compound, symmetry, functional, remark, alloy formation enthalpy from the P63mc parent compounds ZrSSe and TiSSe [meV per atom]
TiZrS₂Se₂, Cm, r2SCAN+D3(BJ)-ATM, doubtful: it includes the strain energy of another functional's geometry, 21.78
ZrTi3S4Se4, Cm, rVV10, doubtful: the cell and its end members may not have kept one structure, 17.20